Calculated properties

Crystal & Symmetry & Functional & Mean atomic volume [Å³ per atom] \\
\hline
tetragonal IrCuAl$_2$ & P4/mmm & GGA-PBEsol & 13.1 \\